DFT results

Task: estimate the r²SCAN+D3(BJ) result for SiF4 [C2/c] (+1% biaxial strain in the (001) plane).
Answer: electron effective mass m* 0.63 mₑ

Task: estimate the GGA-PBEsol result for Br2CaO6 [C2/c, no. 15].
Answer: lowest optical phonon frequency at Γ (imaginary shown as negative) 42.45 cm⁻¹, average high-frequency dielectric constant 3.450 and directionally averaged long-wavelength refractive index 1.857

Q: What does HSE give for Co2Fe4MnPd [P4/mmm, no. 123] (remark: doubtful: it includes the strain energy of another functional's geometry)?
A: The formation energy per atom is -0.13 eV per atom.

Task: estimate the SevenNet-0 (machine-learned potential) result for Be2Se2TeZn [I-4m2, no. 119].
Answer: formation energy per atom -0.62 eV per atom

Q: What does LDA give for a freestanding sheet of ordered Hf0.8Zr0.2Se2 (+1.5% equibiaxial in-plane strain)?
A: The ionization potential is 5.95 eV.

Q: What does DD-r²SCANH give for Na3InCl6 [R3] (at 1 GPa)?
A: The calculated Eg (direct) is 7.322 eV.

Task: estimate the BEEF-vdW result for S4TaY [P2/m, no. 10] (remark: doubtful).
Answer: electron effective mass m* 0.41 mₑ

Task: estimate the r²SCAN result for C4MoW2Zr [C2/m, no. 12].
Answer: formation energy per atom -0.18 eV per atom

Task: estimate the GGA-PBEsol result for C6HfSi2Zr3 [P3m1, no. 156] (remark: doubtful).
Answer: electron effective mass m* 0.58 mₑ

Q: What does r²SCAN give for Na4K2I5Cl [C2/m] (+3.6% shear strain between [010] and [001])?
A: The directionally averaged hole effective mass (harmonic mean) is 1.003 mₑ and the shear stress is 0.297 GPa.

Task: estimate the PET-OMat-S (machine-learned potential) result for Na3SeTaTe3 [R3m, no. 160].
Answer: cell volume per atom 31.7 Å³ per atom

Q: What does r²SCAN give for Hf2Si4TaV [Pmmm, no. 47] (under an applied pressure of 6 GPa)?
A: The cell volume per atom is 15.2 Å³ per atom.